compound; space group; system; method; volume [Å³ per atom]
AgBiF4; I41/amd; -; PBEsol+D3; 15
NbTiC2; P4/mmm; -; MACE-MPA-0 (machine-learned potential); 11
Sc2PbTiO6; R3; +2.4% biaxial strain in the (0001) plane; r2SCAN+rVV10; 13
Pd5AuCu2; I4/mmm; -; MACE-MPA-0 (machine-learned potential); 15